Calculations on C₂H₂(ads) → CHC(ads) + H(ads) on Al-terminated γ-TiAl(110) with optB88-vdW//rev-vdW-DF2 (remark: not checked against measurements) yield a ΔE_r (each adsorbed species calculated separately) of -0.34 eV.
Calculations on the reaction C6H11O* + H2O → C6H12O + OH* at a full inhibitor layer of 3-hexyne (bound by hexyne + H* → C6H11*; 3.0 per nm²) on hydroxylated monoclinic ZrO2(-111), with 4.5 bridging OH per nm² (1.33 nm² cell) with optB88-vdW//r2SCAN+rVV10 (remark: r2SCAN+rVV10 missed its lab check on layers' densities and losses) yield a reaction energy from the separated reactants to the adsorbed products of -0.28 eV, an overall energy change of reaction from isolated reactants to isolated products of 0.84 eV, an overall reaction energy, separated reactants to separated products (annealed surface) of 0.67 eV and an energy of desorption of the volatile product of 1.11 eV.
Calculations on *CCCHCO → *CCHCC + *O over Cu(111) with optB88-vdW//rev-vdW-DF2 (remark: not checked against measurements) yield a ΔE_r (each adsorbed species calculated separately) of 1.04 eV.
With rev-vdW-DF2, we obtain for the reaction CCHCCHO* + O* → CCHCCO* + OH* on Ru(10-15) (remark: not checked against measurements) a ΔE_r (each adsorbed species calculated separately) of 0.51 eV.
Calculations on the reaction O-[C8H11O2Si]* + Hf(NMe2)4 → O-Hf(NMe2)3* + [C8H11O2Si]NMe2 (Hf(NMe2)4 = tetrakis(dimethylamido)hafnium) at a full inhibitor layer of trimethoxy(phenyl)silane (bound by SiPh(OMe)3 + H* → SiC8H11O2* + CH4O; 2.1 per nm²), less one molecule per cell, on OH-terminated amorphous SiO₂ (4.1 OH nm⁻²) (1.45 nm² cell) with ωB97M-V//r2SCAN+rVV10 (remark: not checked against measurements; one patch of a glass that a learned potential made; the reference layer relaxed to a lower form; the slab has a lower form) yield a reaction energy from the separated reactants to the adsorbed products of -0.60 eV and an overall energy change of reaction from isolated reactants to isolated products of -0.11 eV.
Calculations on the carbon-depositing step CH₃C* → CH₃* + C* on aluminum-terminated Al₃Ti(110) with optB88-vdW//rev-vdW-DF2 (remark: not checked against measurements) yield a ΔE_r (each adsorbed species calculated separately) of 0.69 eV.
Calculations on the reaction Si-O + HBr → Si-Br + H-O of one molecule with one Si-O bond in a-Si₂N₂O (at one 1.63 Å bond picked for a low transition state and for a low product, with the attacked Si bonded to 3 O and 1 N, and the leaving O to 2 Si at an angle of 120° to the bond) with PBE0-D3(BJ) on r2SCAN+rVV10 geometries (remark: the same calculation in r2SCAN+rVV10 missed its lab check on reaction energies; a learned potential made the glass; the attacked bond doesn't fully break) yield a reaction energy relative to the gas-phase molecule and the pristine glass (negative = exothermic) of -0.35 eV.
With RPBE//rev-vdW-DF2, we obtain for SiCl₂F* dissociation to SiCl₂* + F* on the CoSi(100) surface exposing both Co and Si (remark: not checked against measurements) a ΔE_r (each adsorbed species calculated separately) of 0.54 eV.
Calculations on NH₂* + O* -> NH* + OH* on Al/Co-terminated CoAl (110) with r2SCAN+rVV10//rev-vdW-DF2 (remark: not checked against measurements; the slab's lower magnetic state isn't used) yield a ΔE_r (each adsorbed species calculated separately) of -0.05 eV.
Calculations on the reaction Si-N + H2O → Si-OH + H-N of one molecule with one Si-N bond in a-SiCN:H with 39 at.% H (modeled as Si₃₆N₂₂C₂₈H₅₄) (at one 1.77 Å bond picked for a low transition state, with the attacked Si bonded to 2 N and 2 C, and the leaving N to 1 H and 2 Si at angles of 116° and 118° to the bond) with PBE0-D3(BJ) on r2SCAN+rVV10 geometries (remark: the same calculation in r2SCAN+rVV10 missed its lab check on reaction energies; the glass is a bond-switching model) yield a reaction energy relative to the gas-phase molecule and the pristine glass (negative = exothermic) of -1.00 eV.
Calculations on the Rh(CH₂CHCH₂)₂* → Rh(CH₂CHCH₂)* + CH₂CHCH₂* step on Si-terminated RhSi(011), MnP prototype, with b < a < c with optB88-vdW//rev-vdW-DF2 (remark: this method puts whole depositions too far uphill) yield a ΔE_r (each adsorbed species calculated separately) of -0.49 eV.
With optB88-vdW//rev-vdW-DF2, we obtain for the reaction HCOOH* + F* → HCOO* + HF* on the Mo(321) surface (remark: not checked against measurements) a ΔE_r (each adsorbed species calculated separately) of 0.71 eV.
With rev-vdW-DF2, we obtain for the reaction H₂* → 2 H* on Si-terminated TaSi₂(101̄2) (remark: not checked against measurements) a ΔE_r (each adsorbed species calculated separately) of -0.66 eV.
With optB88-vdW//rev-vdW-DF2, we obtain for the reaction Co(acac)* → Co* + acac* on Co(0001) (acac: acetylacetonate) (remark: this method puts whole depositions too far uphill) a ΔE_r (each adsorbed species calculated separately) of 0.08 eV.
Calculations on the reaction [C6H5S]* + Mo(CO)6 → [C6H5S]Mo(CO)5* + CO at a full inhibitor layer of benzenethiol (bound by PhSH + NH2* → C6H5S* + NH3; 3.4 per nm²), less one molecule per cell, on a-Si₃N₄ with 4.3 NH₂/nm² and 4.3 NH/nm² (1.16 nm² cell) with optB88-vdW//r2SCAN+rVV10 (remark: not checked against measurements; its edge-sharing tetrahedra may be unusually reactive; one patch of a glass that a learned potential made; the slab has a lower form) yield a reaction energy from the separated reactants to the adsorbed products of 1.21 eV and an overall energy change of reaction from isolated reactants to isolated products of 1.21 eV.
Calculations on the reaction SiCl2OCH(CH2N(CH3)2)(CH3)* → SiClOCH(CH2N(CH3)2)(CH3)* + Cl* on Ni/Si-terminated NiSi(111) with optB88-vdW//rev-vdW-DF2 (remark: not checked against measurements) yield a ΔE_r (each adsorbed species calculated separately) of -0.59 eV.